Computed values

When an O atom (bonded to 1 In, 1 Ga and 1 Zn; 3.24 Å from the defect) at an O vacancy holding one H (charge -1; as H on metal; the missing O was bonded to 1 In and 2 Ga; nearest metals Ga at 1.5 Å, Ga at 1.7 Å, In at 2.7 Å, Zn at 3.1 Å and In at 3.5 Å) in amorphous In-Ga-Zn oxide (In:Ga:Zn = 1:3:2) is calculated with LAK on r²SCAN geometries (remark: such values missed their lab check; a learned potential made the glass; metals trap two of the electrons, and in HSE06 such forms are almost never as stable as charge +1), the quadrupole coupling C_Q of ¹⁷O is 4.46 MHz.

We ran HSE06//r²SCAN+rVV10 on the La2O3 (0001) facet (hexagonal phase, hydroxylated with OH, rearranged) with Cl in place of OH at an areal density of 10.0 nm⁻² (1.20 nm² surface cell) (remark: a rebuilt layer, which a real surface needn't reach) and found that its shift of the vacuum level from the unmodified surface (against the potential deep in the slab) is 2.02 eV.

We ran PBEsol (partly with r²SCAN force constants) + T-matrix and Boltzmann transport on the Cu_i defect in monoclinic gallium sesquioxide (q = +1, defect density 1×10²⁰ cm⁻³, without phonon-carrier scattering, orientational average) (remark: the same calculation in r2SCAN missed its lab check on dopants that give free carriers; the defect's scattering is probably a little low) and found that its lattice thermal conductivity at 300 K (with only the defect's force-constant change, as if it had no mass) is 14.9 W/(m K).

We ran HSE06 ΔSCF on r²SCAN geometries on a Ga atom (neighbours O at 1.84, 1.87 and 1.87 Å; H at 1.62 Å; nearest metal Zn at 3.16 Å; 1.62 Å from the defect) at an O vacancy holding two H (charge 0; as two H on metals; the missing O was bonded to 2 In, 1 Ga and 1 Zn; nearest metals In at 2.0 Å, Ga at 2.3 Å, In at 2.5 Å, Zn at 2.5 Å and Zn at 3.4 Å) in InGaZnO4 in a low-density amorphous state at 4.75 g/cm³ (remark: not checked against measurements; a learned potential made the glass) and found that its core-level Ga 2p binding-energy shift (relative to its element's mean in the defect-free film) is 0.10 eV.